Calculated properties

We ran r2SCAN with semicore states on an O atom (bonded to 2 Ga and 1 Zn at 1.84 to 1.95 Å) in amorphous phase of In-Ga-Zn-O with 1:3:6 cation stoichiometry (melt-quench model no. 2, without defects) (remark: such values missed their lab check; a learned potential made the glass) and found that its quadrupole coupling C_Q of ¹⁷O is 4.76 MHz.

We ran HSE06-D3(BJ)//r2SCAN+rVV10 on the etch reaction SnF4(s) + PMe3(g) → SnF4(PMe3)(g) of SnF₄(s) [I4/mmm] (remark: only r2SCAN+rVV10 has a lab check's verdict) and found that its overall reaction energy per atom removed is 0.23 eV.

We ran transition-state theory on rev-vdW-DF2//r2SCAN+rVV10 on the reaction [C4H10O3P]H* + Hf(NEtMe)4 → [C4H10O3P]Hf(NEtMe)3* + HNEtMe (Hf(NEtMe)4 = tetrakis(ethylmethylamido)hafnium) at a full inhibitor layer of butylphosphonic acid (bound by BuPO3H2 → PC4H10O3* + ½ H2; 5.7 per nm²), less one molecule per cell, on bare Ru(0001) surface (1.57 nm² supercell, gas pressure 10 Pa) (remark: not checked against measurements; a chelated product may be lower; a higher saddle may lie on the way; a product has no bond to the surface, and might desorb; from a constrained structure, not a true saddle; the reference layer relaxed to a lower form; with estimated vibrations) and found that its log10 of the reverse rate constant in s⁻¹ (250 °C) is -16.5.

We ran rev-vdW-DF2 on COOH on the mixed cobalt/silicon-terminated CoSi₂ (110) surface (remark: this method missed its lab check) and found that its formation energy (against H2O(g), CH4(g) and H2(g)) is 1.12 eV.

We ran HSE06 on r2SCAN geometries on an O atom (neighbours Zn at 1.92 Å (which has 4 O), Zn at 2.02 Å (4 O), Zn at 2.04 Å (4 O), In at 2.16 Å (5 O); 2.46 Å from the defect) at interstitial H (charge 0; as H on metal; nearest metals Zn at 1.8 Å, Zn at 1.8 Å, Zn at 2.4 Å, Zn at 3.0 Å and Zn at 3.1 Å) in amorphous InZnO_x (In/Zn = 1/3) (remark: a learned potential made the glass; the structure isn't a minimum in HSE06; this form is never the stable one in HSE06) and found that its isotropic ¹⁷O hyperfine coupling is -22.8 MHz, its principal ¹⁷O hyperfine value (smallest in size) is -4.4 MHz, its principal ¹⁷O hyperfine value (middle in size) is -4.7 MHz and its principal ¹⁷O hyperfine value (largest in size) is -59.3 MHz.

When single Ag atom on freestanding 1H-MoSe₂ monolayer with two adjacent Se column vacancies (four Se atoms missing) (at the minimum-energy position) is calculated with r2SCAN+rVV10, the distance from the sheet's mid-plane is 2.16 Å, the Bader charge of Ag is 0.08 e, the Hirshfeld moment of Ag is 0.02 μB, the net spin moment is 1 μB and the shortest Ag-Mo distance is 2.78 Å.

We ran r²SCAN on As substituted for Si at the (211) twin boundary of C11b-type MoSi₂ (one segregated atom for every 0.85 nm² of boundary) (remark: not checked against measurements) and found that its Rice-Wang change in the work of separation per solute atom (negative if embrittling) (solute at its most stable site on either fracture surface) is -1.38 eV, its change in the work of separation per area (solute at its most stable site on either fracture surface) is -0.26 J/m² and its free-surface segregation energy from a substitutional site in bulk MoSi2 (negative if bound) (solute at its most stable site on either fracture surface) is -1.87 eV.

We ran r²SCAN on the N primary knock-on atom (PKA) in silicon nitride (Si₃N₄) (β-Si₃N₄, site on a C_3 axis, CN = 3 (Si), 182-atom cell, T = 0 K, E_PKA = 17.2 eV, initial velocity ≈3° from antiparallel to one PKA→neighbor bond, 58° from parallel to a PKA→neighbor bond, 92° from c, impact parameter b = 1.2 Å to N at 2.5 Å along the path, one MD run) (remark: not checked against measurements) and found that its potential energy over the perfect crystal's (at the trajectory's highest frame) is 14.62 eV.